Relaxed structures from a DFT study of Al substituting for Hf at the (101) twin boundary in monoclinic HfO2

They can include metastable forms and reference structures, such as a clean host or a free molecule. Learned potentials proposed many of the starting structures, and made any amorphous part.

A periodic cell (AlHf79O160, charge -1), relaxed in r2SCAN:
240
Lattice="5.1817 7.9432 0 -5.1817 7.9432 0 0 0 33.8204" pbc="T T T"
Hf -2.702 7.95 0.141
Hf 2.478 7.95 0.144
O -3.822 5.984 0.19
O 1.359 5.983 0.19
O -1.033 9.132 0.309
O 4.15 9.13 0.308
O -1.578 6.881 1.502
O 3.597 6.878 1.502
O 1.255 3.811 1.571
Hf -0.177 5.433 1.65
O 1.252 11.755 1.571
Hf -0.182 13.379 1.65
Hf 0.207 1.989 1.759
O -1.364 3.691 1.817
Hf 0.205 9.931 1.762
O -1.365 11.633 1.823
O -3.602 8.403 1.911
O 1.572 8.396 1.912
O 4.192 8.947 3.133
O -0.99 8.954 3.142
O 1.296 13.806 3.146
O 1.292 5.854 3.156
Hf -2.346 7.459 3.378
Hf 2.827 7.456 3.384
Hf 2.404 4.019 3.478
Hf 2.395 11.965 3.463
O 0.983 2.566 3.686
O -1.232 5.65 3.656
O 0.987 10.499 3.685
O -1.233 13.592 3.654
O -1.622 3.01 4.801
O -3.843 7.903 4.833
O 1.342 7.887 4.843
O -1.604 10.968 4.821
Hf -0.207 1.578 5.048
Hf -0.19 9.515 5.063
Hf 0.241 6.076 5.155
Hf 0.243 14.022 5.151
O -1.319 7.705 5.34
O 3.873 7.695 5.33
O 1.707 12.619 5.342
O 1.723 4.699 5.363
O 1.276 2.028 6.515
O -0.892 5.017 6.492
O 1.294 9.933 6.531
O -0.849 12.991 6.512
Hf 2.817 11.559 6.728
Hf -2.836 8.129 6.828
Hf -2.31 11.619 6.757
Hf 2.442 8.064 6.901
O 3.937 9.744 7.017
O -1.249 9.786 7.036
O -4.272 6.728 7.056
O 0.916 6.733 7.061
O 1.364 4.082 8.198
O 3.591 6.964 8.238
O -1.692 7.077 8.168
O 1.33 12.038 8.156
Al -0.135 13.62 8.184
Hf -0.24 5.683 8.414
Hf 0.238 2.266 8.505
Hf 0.237 10.22 8.496
O -1.341 3.87 8.7
O -3.496 8.806 8.716
O 1.706 8.774 8.728
O -1.238 11.945 8.715
O -0.931 9.142 9.845
O 1.039 14.019 9.799
O 1.195 6.123 9.899
O 4.283 9.152 9.855
Hf 2.851 7.725 10.095
Hf -2.398 7.753 10.073
Hf 2.28 12.298 10.136
Hf 2.421 4.36 10.158
O 0.932 2.915 10.39
O -1.343 5.935 10.385
O 0.923 10.815 10.396
O 3.712 5.94 10.645
O -1.699 3.304 11.533
O -3.855 8.163 11.56
O 1.333 8.169 11.586
O -1.682 11.204 11.554
Hf -0.234 1.918 11.741
Hf -0.236 9.797 11.757
Hf 0.156 14.307 11.835
Hf 0.208 6.355 11.866
O 1.565 4.875 12.12
O -1.329 7.99 12.07
O 3.877 8.053 12.096
O 1.595 12.88 12.061
O -1.012 5.413 13.232
O 1.232 10.242 13.244
O 1.233 2.274 13.252
O -0.991 13.322 13.258
Hf -2.405 3.941 13.419
Hf -2.399 11.86 13.436
Hf -2.84 8.412 13.526
Hf 2.36 8.439 13.527
O -1.302 2.123 13.753
O -4.186 6.92 13.771
O 1.004 6.927 13.772
O -1.291 10.022 13.755
O -1.571 7.495 15.005
O 3.619 7.507 15.002
O 1.364 4.246 15.09
O 1.364 12.195 15.085
Hf -0.207 5.96 15.152
Hf -0.207 13.896 15.15
Hf 0.174 2.51 15.254
O -1.253 4.142 15.338
Hf 0.176 10.453 15.256
O -3.606 9.005 15.405
O 1.58 9.009 15.402
O -1.252 12.068 15.353
O -4.147 6.756 16.606
O 1.032 6.76 16.604
O -1.362 9.902 16.725
O 3.817 9.911 16.72
Hf -2.481 7.942 16.767
Hf 2.703 7.941 16.763
Hf -2.48 3.96 17.02
Hf -2.481 11.898 17.026
O -1.352 5.927 17.105
O 3.824 5.93 17.101
O 1.031 2.776 17.217
O 1.031 10.722 17.215
O 1.586 5.035 18.412
O 1.586 12.977 18.412
Hf 0.179 6.478 18.529
O -1.261 8.101 18.477
O 3.921 8.104 18.473
Hf 0.18 14.421 18.526
Hf -0.21 1.983 18.643
Hf -0.208 9.923 18.643
O -3.825 8.225 18.747
O 1.357 8.225 18.747
O -1.576 3.516 18.818
O -1.575 11.458 18.821
O 0.986 2.967 20.044
O 0.987 10.909 20.044
O -1.279 6.053 20.07
O 3.902 6.054 20.068
Hf -2.822 4.451 20.262
Hf 2.36 4.452 20.264
Hf -2.392 7.88 20.354
Hf 2.79 7.881 20.353
O -3.933 6.263 20.575
O 1.249 6.263 20.575
O -0.978 9.342 20.595
O 4.204 9.342 20.595
O -1.327 4.01 21.746
O -3.539 8.9 21.721
O 1.643 8.9 21.721
O -1.327 11.954 21.746
Hf 0.213 2.387 21.931
Hf 0.213 10.33 21.931
Hf -0.225 5.829 22.044
Hf -0.224 13.773 22.044
O 1.33 4.211 22.242
O 1.329 12.154 22.241
O -1.689 7.224 22.272
O 3.493 7.224 22.271
O -1.268 1.951 23.434
O -4.287 6.889 23.412
O 0.895 6.888 23.412
O -1.268 9.894 23.434
Hf -2.817 8.279 23.628
Hf 2.365 8.279 23.628
Hf -2.374 3.77 23.728
Hf -2.374 11.714 23.728
O 1.256 2.157 23.927
O 1.256 10.1 23.926
O -0.897 5.151 23.966
O -0.897 13.094 23.966
O 1.698 4.846 25.086
O -1.334 7.838 25.115
O 3.848 7.838 25.115
O 1.698 12.789 25.086
Hf 0.219 6.226 25.317
Hf 0.219 14.169 25.317
Hf -0.222 1.719 25.411
Hf -0.222 9.662 25.411
O -1.7 3.1 25.647
O -3.851 8.051 25.618
O 1.331 8.051 25.618
O -1.7 11.043 25.647
O 0.893 2.795 26.767
O -1.259 5.789 26.807
O 0.893 10.738 26.767
O -1.259 13.732 26.807
Hf 2.371 4.175 27
Hf 2.371 12.118 27
Hf -2.367 7.609 27.101
Hf 2.814 7.609 27.101
O 1.265 5.995 27.299
O -0.898 9 27.321
O 4.283 9 27.321
O 1.265 13.938 27.299
O -1.333 3.735 28.492
O -3.495 8.665 28.461
O 1.687 8.665 28.462
O -1.333 11.678 28.492
Hf 0.221 2.116 28.684
Hf 0.221 10.059 28.684
Hf -0.216 5.558 28.797
Hf -0.216 13.501 28.797
O 1.324 3.936 28.987
O -1.645 6.988 29.012
O 3.537 6.988 29.012
O 1.324 11.879 28.987
O -4.208 6.548 30.138
O 0.973 6.548 30.138
O -1.251 9.625 30.159
O 3.931 9.625 30.159
Hf -2.793 8.008 30.375
Hf 2.388 8.008 30.375
Hf -2.363 11.436 30.465
Hf 2.819 11.436 30.465
O -0.99 4.979 30.689
O -3.905 9.836 30.664
O 1.277 9.836 30.665
O -0.99 12.923 30.689
O 1.573 4.431 31.912
O 1.573 12.375 31.912
O -1.362 7.666 31.99
O 3.82 7.664 31.989
Hf 0.206 5.964 32.086
Hf 0.206 13.908 32.086
Hf -0.182 1.468 32.2
Hf -0.181 9.412 32.201
O -1.59 2.909 32.32
O -3.925 7.787 32.257
O 1.257 7.787 32.258
O -1.59 10.852 32.32
O -1.033 5.165 33.514
O -1.032 13.105 33.515
O -3.83 9.963 33.629
O 1.353 9.963 33.631
Hf 2.477 3.985 33.705
Hf 2.477 11.929 33.703

A periodic cell (AlHf79O160, charge -1), relaxed in r2SCAN:
240
Lattice="5.1817 7.9432 0 -5.1817 7.9432 0 0 0 33.8204" pbc="T T T"
Hf -2.706 7.946 0.147
Hf 2.478 7.946 0.143
O -3.82 5.976 0.19
O 1.359 5.986 0.185
O -1.035 9.127 0.306
O 4.144 9.132 0.304
O -1.582 6.879 1.508
O 3.603 6.883 1.504
O 1.25 3.82 1.557
O 1.25 11.746 1.571
Hf -0.178 5.434 1.654
Hf -0.177 13.377 1.656
Hf 0.204 1.991 1.76
O -1.366 3.693 1.824
Hf 0.204 9.928 1.758
O -1.367 11.641 1.819
O -3.621 8.381 1.908
O 1.568 8.393 1.905
O -1.006 8.961 3.137
O 4.184 8.967 3.139
O 1.288 5.866 3.154
O 1.299 13.765 3.157
Hf -2.362 7.449 3.383
Hf 2.837 7.476 3.384
Hf 2.396 4.028 3.474
Hf 2.403 11.947 3.491
O 0.988 2.566 3.652
O -1.234 5.645 3.666
O 1.009 10.475 3.678
O -1.236 13.614 3.658
O -1.598 3.008 4.848
O -3.879 7.835 4.814
O 1.327 7.897 4.84
O -1.568 11.013 4.79
Hf -0.21 9.533 5.044
Hf -0.159 1.581 5.075
Hf 0.233 6.091 5.153
Hf 0.232 13.97 5.168
O -1.336 7.718 5.324
O 3.852 7.724 5.35
O 1.679 4.684 5.356
O 1.697 12.584 5.377
O -3.715 9.948 6.265
O -0.926 5.073 6.514
O 1.34 9.953 6.524
O -0.935 12.972 6.52
Hf -2.282 3.59 6.774
Hf 2.395 8.135 6.837
Hf -2.854 8.163 6.815
Hf -2.424 11.528 6.752
O -1.197 9.765 7.011
O -1.042 1.869 7.11
O -4.286 6.736 7.055
O 0.928 6.745 7.065
O 1.236 3.943 8.195
O -1.709 7.113 8.182
O 3.493 7.081 8.193
O 1.338 12.018 8.21
Hf -0.24 5.667 8.413
Hf -0.24 13.621 8.405
Hf 0.237 10.205 8.496
Al 0.132 2.268 8.726
O 1.69 8.81 8.742
O -3.594 8.923 8.671
O -1.366 11.805 8.711
O -1.332 3.849 8.754
O -0.919 9.155 9.849
O -3.94 6.144 9.893
O 1.247 6.102 9.873
O 4.269 9.16 9.854
Hf -2.444 7.824 10.009
Hf 2.833 7.759 10.081
Hf -2.82 4.328 10.182
Hf 2.308 4.268 10.153
O 0.846 2.897 10.398
O -1.297 5.955 10.379
O 0.889 10.871 10.417
O -1.278 13.86 10.395
O -1.726 11.188 11.547
O -1.709 3.269 11.568
O -3.876 8.193 11.58
O 1.317 8.183 11.57
Hf -0.246 1.865 11.759
Hf 0.188 6.373 11.846
Hf -0.243 9.811 11.755
Hf 0.204 14.31 11.862
O 1.602 4.92 12.089
O -1.345 8.001 12.067
O 3.841 7.984 12.077
O 1.619 12.877 12.109
O -0.989 5.388 13.225
O -0.985 13.321 13.224
O 1.231 2.296 13.255
O 1.229 10.237 13.254
Hf -2.397 3.922 13.447
Hf -2.406 11.868 13.432
Hf -2.829 8.431 13.525
Hf 2.344 8.428 13.532
O -1.298 2.081 13.764
O -4.194 6.94 13.777
O 0.988 6.934 13.768
O -1.294 10.033 13.754
O -1.575 7.491 14.998
O 3.599 7.485 14.999
O 1.362 4.254 15.087
Hf -0.207 5.956 15.148
O 1.362 12.197 15.092
Hf -0.209 13.898 15.151
Hf 0.179 2.509 15.259
O -1.255 4.133 15.338
Hf 0.174 10.455 15.26
O -1.257 12.076 15.339
O -3.599 9.01 15.407
O 1.575 9.006 15.408
O -4.152 6.757 16.601
O 1.031 6.755 16.6
O -1.361 9.905 16.72
O 3.82 9.903 16.72
Hf -2.481 7.937 16.766
Hf 2.7 7.937 16.768
Hf -2.48 3.958 17.027
Hf -2.48 11.902 17.026
O -1.355 5.925 17.099
O 3.827 5.925 17.101
O 1.029 2.782 17.215
O 1.031 10.723 17.216
O 1.588 5.035 18.41
O 1.588 12.978 18.41
Hf 0.179 6.476 18.529
O -1.259 8.1 18.472
O 3.922 8.1 18.473
Hf 0.18 14.42 18.53
Hf -0.208 1.98 18.645
Hf -0.209 9.923 18.645
O -3.823 8.223 18.741
O 1.359 8.222 18.74
O -1.576 3.513 18.818
O -1.576 11.456 18.818
O 0.987 2.965 20.041
O 0.988 10.908 20.041
O -1.279 6.052 20.065
O 3.903 6.051 20.066
Hf -2.821 4.451 20.266
Hf 2.36 4.451 20.265
Hf -2.391 7.88 20.355
Hf 2.791 7.879 20.355
O -3.934 6.262 20.571
O 1.248 6.262 20.572
O -0.976 9.34 20.592
O 4.206 9.34 20.592
O -1.326 4.009 21.743
O -3.539 8.899 21.718
O 1.642 8.899 21.718
O -1.326 11.952 21.743
Hf 0.214 2.386 21.933
Hf 0.214 10.33 21.933
Hf -0.224 5.829 22.046
Hf -0.224 13.772 22.046
O 1.33 4.21 22.238
O 1.33 12.153 22.238
O -1.689 7.222 22.268
O 3.492 7.222 22.269
O -1.268 1.95 23.431
O -4.286 6.887 23.409
O 0.896 6.888 23.409
O -1.268 9.893 23.431
Hf -2.817 8.278 23.629
Hf 2.365 8.278 23.63
Hf -2.373 3.77 23.73
Hf -2.374 11.713 23.73
O 1.256 2.156 23.923
O 1.256 10.099 23.923
O -0.896 5.149 23.963
O -0.896 13.092 23.963
O 1.698 4.844 25.083
O -1.333 7.836 25.112
O 3.848 7.836 25.112
O 1.698 12.788 25.083
Hf 0.22 6.225 25.319
Hf 0.22 14.168 25.319
Hf -0.222 1.719 25.413
Hf -0.222 9.662 25.413
O -1.701 3.099 25.645
O 1.331 8.05 25.615
O -3.85 8.05 25.615
O -1.701 11.042 25.644
O 0.894 2.794 26.764
O -1.259 5.787 26.804
O 0.894 10.737 26.764
O -1.258 13.73 26.804
Hf 2.371 4.174 27.002
Hf 2.372 12.117 27.002
Hf -2.367 7.609 27.102
Hf 2.815 7.609 27.102
O 1.266 5.993 27.296
O -0.897 8.999 27.318
O 4.285 8.999 27.318
O 1.265 13.937 27.296
O -1.332 3.734 28.489
O -3.496 8.664 28.459
O 1.686 8.664 28.458
O -1.332 11.677 28.489
Hf 0.221 2.115 28.686
Hf 0.222 10.059 28.686
Hf -0.216 5.558 28.799
Hf -0.215 13.501 28.799
O 1.324 3.934 28.984
O -1.645 6.988 29.009
O 3.537 6.987 29.009
O 1.324 11.878 28.984
O -4.206 6.546 30.136
O 0.975 6.546 30.135
O -1.252 9.625 30.155
O 3.93 9.625 30.156
Hf -2.793 8.007 30.377
Hf 2.389 8.008 30.376
Hf -2.363 11.436 30.466
Hf 2.819 11.436 30.468
O -0.989 4.979 30.686
O -3.905 9.834 30.662
O 1.276 9.835 30.661
O -0.988 12.921 30.686
O 1.573 4.43 31.909
O 1.573 12.372 31.912
O -1.359 7.662 31.983
O 3.822 7.663 31.983
Hf 0.205 5.964 32.087
Hf 0.208 13.905 32.087
Hf -0.182 1.466 32.204
Hf -0.182 9.41 32.202
O -1.588 2.911 32.318
O -3.924 7.783 32.257
O 1.258 7.786 32.253
O -1.588 10.853 32.318
O -1.034 5.166 33.515
O -1.033 13.112 33.513
O -3.827 9.958 33.629
O 1.35 9.961 33.625
Hf 2.478 3.989 33.704
Hf 2.477 11.927 33.71

A periodic cell (AlHf79O160, charge -1), relaxed in r2SCAN:
240
Lattice="5.1817 7.9432 0 -5.1817 7.9432 0 0 0 33.8204" pbc="T T T"
Hf 2.442 7.949 0.143
O -3.856 5.965 0.192
O 1.322 5.983 0.19
Hf -2.736 7.941 0.151
O -1.072 9.129 0.31
O 4.109 9.133 0.303
O -1.63 6.884 1.518
O 3.567 6.886 1.511
O 1.202 3.821 1.571
O 1.196 11.721 1.564
Hf -0.229 5.45 1.659
Hf -0.22 13.365 1.659
Hf 0.155 1.993 1.765
O -1.418 3.713 1.816
Hf 0.155 9.912 1.78
O -1.42 11.633 1.828
O -3.666 8.401 1.88
O 1.51 8.374 1.905
O 4.086 9.009 3.118
O 1.278 13.731 3.138
O 1.255 5.857 3.165
O -1.059 8.941 3.166
Hf -2.442 7.461 3.41
Hf 2.788 7.474 3.378
Hf 2.35 4.036 3.466
Hf 2.353 11.914 3.478
O 0.948 2.576 3.679
O -1.268 5.667 3.68
O 0.928 10.475 3.701
O -1.264 13.608 3.656
O -4.089 7.891 4.557
O -1.63 3.015 4.827
O 1.229 7.897 4.833
O -1.642 10.992 4.819
Hf -0.177 1.534 5.059
Hf -0.316 9.479 5.08
Hf 0.249 14.046 5.128
Hf 0.184 6.075 5.153
O 3.771 7.708 5.327
O 1.644 4.675 5.372
O -1.567 7.754 5.421
O 1.675 12.609 5.36
O -0.915 5.036 6.52
O -3.827 9.819 6.512
O 1.251 9.961 6.528
O -0.894 13.007 6.507
Hf -2.355 3.627 6.715
Hf -2.353 11.556 6.723
Hf 2.346 8.152 6.818
O -4.185 6.876 6.984
Al -2.733 8.162 7.048
O 3.951 9.758 7.018
O 0.896 6.76 7.059
O -1.262 9.743 7.06
O 1.342 4.052 8.177
O -1.684 7.107 8.169
O 3.505 7.102 8.164
O 1.347 12.04 8.199
Hf -0.146 13.715 8.329
Hf -0.244 5.706 8.401
Hf 0.277 2.215 8.463
Hf 0.225 10.219 8.494
O -1.318 3.858 8.714
O -3.432 8.798 8.727
O 1.711 8.829 8.744
O -1.3 11.838 8.697
O -3.89 6.137 9.894
O 1.281 6.126 9.883
O -0.864 9.137 9.873
O 4.331 9.115 9.852
Hf -2.339 7.749 10.075
Hf 2.839 7.751 10.071
Hf -2.796 4.312 10.169
Hf 2.402 4.319 10.153
O 0.948 2.907 10.394
O -1.239 5.926 10.389
O 0.93 10.866 10.415
O -1.233 13.886 10.375
O -1.658 3.257 11.548
O -1.656 11.21 11.547
O -3.819 8.187 11.585
O 1.364 8.184 11.583
Hf -0.185 1.87 11.744
Hf -0.195 9.81 11.761
Hf 0.25 6.365 11.865
Hf 0.242 14.311 11.858
O 1.67 4.929 12.091
O -1.288 7.982 12.088
O 3.891 7.99 12.077
O 1.668 12.877 12.102
O 1.278 2.298 13.249
O -0.934 5.373 13.224
O -0.941 13.323 13.223
O 1.279 10.24 13.253
Hf -2.355 3.917 13.441
Hf -2.356 11.863 13.437
Hf -2.79 8.427 13.533
Hf 2.397 8.43 13.533
O -1.248 2.084 13.754
O -4.152 6.935 13.777
O 1.036 6.931 13.777
O -1.25 10.029 13.752
O -1.54 7.485 15.001
O 3.643 7.487 15.001
O 1.402 4.251 15.089
O 1.403 12.194 15.09
Hf -0.169 5.953 15.153
Hf -0.17 13.897 15.152
Hf 0.215 2.509 15.263
O -1.218 4.131 15.339
Hf 0.216 10.452 15.265
O -1.218 12.074 15.338
O -3.563 9.008 15.405
O 1.617 9.007 15.405
O -4.122 6.758 16.604
O 1.06 6.758 16.604
O -1.327 9.902 16.718
O 3.854 9.902 16.719
Hf -2.449 7.933 16.769
Hf 2.733 7.933 16.77
Hf -2.448 3.959 17.028
Hf -2.448 11.902 17.027
O -1.325 5.922 17.101
O 3.856 5.922 17.1
O 1.062 2.777 17.217
O 1.062 10.72 17.217
O 1.612 5.034 18.407
O 1.612 12.977 18.407
Hf 0.204 6.476 18.536
O -1.234 8.098 18.474
O 3.948 8.099 18.474
Hf 0.204 14.419 18.536
Hf -0.183 1.978 18.646
Hf -0.183 9.921 18.646
O -3.799 8.223 18.742
O 1.383 8.223 18.742
O -1.553 3.51 18.82
O -1.553 11.453 18.819
O 1.006 2.964 20.043
O 1.006 10.908 20.043
O -1.262 6.052 20.066
O 3.92 6.052 20.066
Hf -2.805 4.449 20.267
Hf 2.377 4.449 20.266
Hf -2.373 7.881 20.359
Hf 2.809 7.881 20.359
O -3.919 6.259 20.569
O 1.262 6.259 20.569
O -0.959 9.339 20.592
O 4.223 9.339 20.592
O -1.315 4.007 21.742
O -3.528 8.899 21.717
O 1.654 8.899 21.717
O -1.315 11.95 21.742
Hf 0.224 2.387 21.937
Hf 0.224 10.33 21.937
Hf -0.213 5.827 22.048
Hf -0.213 13.77 22.048
O 1.34 4.21 22.239
O 1.34 12.153 22.239
O -1.681 7.22 22.27
O 3.5 7.22 22.27
O -1.263 1.95 23.431
O -4.281 6.887 23.41
O 0.901 6.887 23.41
O -1.263 9.893 23.431
Hf -2.813 8.277 23.631
Hf 2.369 8.277 23.631
Hf -2.369 3.77 23.735
Hf -2.369 11.713 23.735
O 1.259 2.154 23.923
O 1.259 10.097 23.923
O -0.891 5.148 23.963
O -0.891 13.091 23.963
O 1.696 4.844 25.082
O -1.334 7.834 25.111
O 3.847 7.834 25.111
O 1.696 12.788 25.083
Hf 0.217 6.226 25.323
Hf 0.217 14.169 25.323
Hf -0.223 1.717 25.415
Hf -0.223 9.661 25.415
O -1.705 3.097 25.646
O -3.854 8.05 25.616
O 1.328 8.05 25.616
O -1.705 11.04 25.646
O 0.888 2.793 26.766
O -1.266 5.788 26.805
O 0.887 10.736 26.765
O -1.266 13.731 26.805
Hf 2.363 4.173 27.004
Hf 2.362 12.116 27.004
Hf -2.376 7.61 27.108
Hf 2.807 7.61 27.107
O 1.256 5.992 27.296
O -0.906 8.999 27.318
O 4.276 8.998 27.318
O 1.256 13.935 27.297
O -1.346 3.732 28.488
O -3.511 8.663 28.459
O 1.673 8.665 28.458
O -1.345 11.677 28.489
Hf 0.206 2.116 28.691
Hf 0.206 10.059 28.691
Hf -0.231 5.557 28.8
Hf -0.229 13.5 28.803
O 1.309 3.935 28.985
O -1.662 6.987 29.011
O 3.521 6.987 29.012
O 1.308 11.878 28.985
O -4.224 6.545 30.141
O 0.955 6.547 30.134
O -1.272 9.627 30.156
O 3.91 9.627 30.158
Hf -2.814 8.007 30.381
Hf 2.367 8.006 30.38
Hf -2.383 11.437 30.471
Hf 2.797 11.437 30.473
O -1.012 4.979 30.684
O -3.927 9.832 30.661
O 1.254 9.832 30.662
O -1.009 12.921 30.686
O 1.547 4.436 31.906
O 1.542 12.367 31.912
O -1.383 7.665 31.98
O 3.795 7.661 31.985
Hf 0.176 5.965 32.09
Hf 0.177 13.903 32.096
Hf -0.209 1.47 32.206
Hf -0.208 9.412 32.208
O -1.616 2.915 32.322
O -3.953 7.784 32.263
O 1.23 7.783 32.252
O -1.617 10.853 32.323
O -1.073 5.177 33.514
O -1.071 13.108 33.518
O 1.309 2.04 33.616
O 1.324 9.946 33.628
Hf 2.433 3.986 33.708
Hf 2.441 11.925 33.715

A periodic cell (AlHf79O160, charge -1), relaxed in r2SCAN:
240
Lattice="5.1817 7.9432 0 -5.1817 7.9432 0 0 0 33.8204" pbc="T T T"
Hf -2.735 7.954 0.14
Hf 2.446 7.955 0.141
O -3.857 5.985 0.191
O 1.324 5.986 0.192
O -1.063 9.13 0.306
O 4.119 9.129 0.306
O -1.62 6.881 1.504
O 3.56 6.879 1.505
O 1.216 3.814 1.572
Hf -0.218 5.435 1.645
O 1.216 11.757 1.57
Hf -0.218 13.379 1.647
Hf 0.167 1.99 1.758
O -1.405 3.693 1.82
Hf 0.166 9.935 1.756
O -1.405 11.637 1.821
O -3.646 8.401 1.908
O 1.537 8.403 1.909
O -1.039 8.957 3.133
O 4.15 8.953 3.133
O 1.247 5.859 3.158
O 1.246 13.804 3.156
Hf -2.399 7.458 3.377
Hf 2.788 7.46 3.377
Hf 2.353 4.025 3.472
Hf 2.352 11.97 3.469
O 0.939 2.564 3.687
O -1.282 5.648 3.657
O 0.932 10.515 3.686
O -1.28 13.59 3.661
O -1.671 3.01 4.808
O -3.893 7.898 4.832
O 1.285 7.906 4.822
O -1.672 10.958 4.819
Hf -0.253 9.523 5.044
Hf -0.245 1.576 5.051
Hf 0.192 6.077 5.149
Hf 0.183 14.017 5.166
O -1.367 7.703 5.326
O 3.817 7.701 5.325
O 1.653 4.677 5.363
O 1.656 12.63 5.362
O 1.23 2.002 6.535
O -0.933 5.022 6.494
O 1.236 9.961 6.521
O -0.951 12.981 6.516
Hf 2.794 11.575 6.74
Hf -2.842 8.136 6.839
Hf 2.337 8.139 6.835
Hf -2.404 11.569 6.757
O 0.861 6.75 7.036
O -1.284 9.762 7.027
O 3.887 9.751 7.016
O -4.334 6.772 7.057
O 1.298 4.049 8.213
O -1.713 7.059 8.165
O 3.429 7.09 8.182
O 1.316 12.03 8.196
Hf -0.227 5.669 8.416
Hf -0.28 13.672 8.447
Hf 0.241 10.182 8.508
Hf 0.144 2.173 8.581
O -1.349 3.847 8.71
O -3.507 8.786 8.745
O 1.682 8.781 8.74
O -1.344 11.835 8.732
O 1.259 6.144 9.85
O -3.954 6.129 9.892
Al 2.731 7.726 9.861
O 4.183 9.012 9.925
O -0.898 9.128 9.851
Hf -2.349 7.735 10.092
Hf 2.351 4.332 10.187
Hf 2.353 12.261 10.195
O 0.891 2.88 10.403
O -1.254 5.927 10.382
O 3.825 6.069 10.398
O 0.913 10.852 10.39
O -1.677 3.279 11.55
O 1.564 8.133 11.489
O -1.647 11.213 11.537
O -3.773 8.179 11.583
Hf -0.251 1.842 11.782
Hf 0.313 6.409 11.83
Hf -0.186 9.813 11.757
Hf 0.174 14.354 11.851
O 1.639 4.895 12.091
O -1.231 7.991 12.076
O 1.627 12.873 12.083
O 4.086 7.997 12.353
O -0.931 5.413 13.209
O 1.266 10.221 13.229
O -0.95 13.312 13.23
O 1.261 2.28 13.254
Hf -2.355 3.974 13.432
Hf -2.353 11.851 13.444
Hf -2.791 8.414 13.531
Hf 2.44 8.427 13.5
O 1.057 6.947 13.744
O -1.258 10.03 13.745
O -1.281 2.157 13.772
O -4.088 6.879 13.792
O -1.512 7.514 15.005
O 3.664 7.487 15.03
O 1.417 4.255 15.082
Hf -0.158 5.975 15.129
O 1.416 12.175 15.094
Hf -0.157 13.895 15.145
Hf 0.217 2.522 15.251
O -1.199 4.166 15.346
Hf 0.227 10.437 15.251
O -1.204 12.067 15.339
O -3.57 9.002 15.399
O 1.628 9.004 15.392
O -4.111 6.754 16.607
O 1.07 6.759 16.599
O -1.324 9.905 16.72
O 3.854 9.923 16.718
Hf -2.444 7.939 16.766
Hf 2.733 7.947 16.758
Hf -2.443 3.963 17.015
Hf -2.435 11.902 17.022
O -1.326 5.941 17.103
O -1.312 13.847 17.114
O 1.069 2.779 17.212
O 1.071 10.711 17.216
O 1.615 5.034 18.407
O 1.613 12.973 18.408
Hf 0.205 6.476 18.523
O -1.233 8.105 18.478
O 3.951 8.104 18.467
Hf 0.206 14.418 18.524
Hf -0.18 1.984 18.634
Hf -0.178 9.923 18.64
O -3.797 8.226 18.745
O -1.544 3.52 18.818
O 1.381 8.223 18.75
O -1.55 11.452 18.824
O 1.007 2.967 20.044
O 1.01 10.908 20.046
O -1.256 6.056 20.068
O 3.924 6.056 20.069
Hf -2.799 4.45 20.258
Hf 2.38 4.45 20.259
Hf 2.812 7.881 20.349
Hf -2.37 7.882 20.351
O -3.912 6.261 20.572
O 1.269 6.26 20.575
O -0.957 9.341 20.596
O 4.222 9.343 20.589
O -1.311 4.01 21.745
O -3.524 8.901 21.718
O 1.66 8.9 21.719
O -1.311 11.953 21.745
Hf 0.226 2.387 21.927
Hf 0.228 10.331 21.93
Hf -0.209 5.829 22.039
Hf -0.209 13.772 22.039
O 1.343 4.211 22.241
O 1.344 12.156 22.242
O -1.675 7.223 22.272
O 3.508 7.224 22.271
O -1.259 1.953 23.433
O -4.279 6.889 23.412
O 0.903 6.889 23.412
O -1.259 9.896 23.434
Hf -2.809 8.278 23.623
Hf 2.373 8.278 23.622
Hf -2.365 3.772 23.726
Hf -2.365 11.714 23.726
O 1.263 2.157 23.926
O 1.264 10.1 23.926
O -0.89 5.151 23.965
O -0.89 13.095 23.965
O 1.702 4.847 25.084
O -1.331 7.837 25.115
O 3.851 7.838 25.115
O 1.702 12.791 25.084
Hf 0.221 6.227 25.315
Hf 0.221 14.17 25.315
Hf -0.219 1.719 25.407
Hf -0.219 9.662 25.407
O -1.699 3.1 25.648
O -3.85 8.053 25.619
O 1.332 8.053 25.619
O -1.699 11.043 25.648
O 0.889 2.796 26.767
O -1.262 5.791 26.808
O 0.889 10.74 26.767
O -1.262 13.734 26.808
Hf 2.367 4.174 26.995
Hf 2.367 12.117 26.995
Hf -2.371 7.611 27.099
Hf 2.811 7.611 27.099
O 1.26 5.995 27.299
O -0.903 9.001 27.32
O 4.278 9.001 27.32
O 1.26 13.938 27.299
O -1.343 3.734 28.491
O -3.503 8.668 28.46
O 1.679 8.668 28.46
O -1.343 11.677 28.491
Hf 0.211 2.117 28.683
Hf 0.211 10.061 28.683
Hf -0.226 5.557 28.793
Hf -0.226 13.501 28.793
O 1.312 3.938 28.988
O -1.656 6.989 29.013
O 3.525 6.989 29.013
O 1.312 11.881 28.988
O -4.226 6.549 30.138
O 0.956 6.549 30.138
O -1.265 9.628 30.161
O 3.917 9.628 30.161
Hf -2.811 8.007 30.371
Hf 2.371 8.007 30.371
Hf -2.38 11.438 30.464
Hf 2.802 11.438 30.463
O -1.008 4.98 30.687
O -3.922 9.836 30.664
O 1.259 9.836 30.664
O -1.009 12.923 30.687
O 1.55 4.434 31.911
O 1.55 12.378 31.91
O -1.386 7.665 31.988
O 3.796 7.665 31.988
Hf 0.181 5.966 32.084
Hf 0.18 13.909 32.084
Hf -0.207 1.469 32.194
Hf -0.207 9.412 32.194
O -1.614 2.911 32.323
O -3.95 7.789 32.256
O 1.232 7.789 32.257
O -1.614 10.854 32.323
O -1.064 5.167 33.513
O -1.064 13.11 33.513
O -3.858 9.966 33.63
O 1.323 9.966 33.63
Hf 2.446 3.986 33.704
Hf 2.445 11.929 33.702
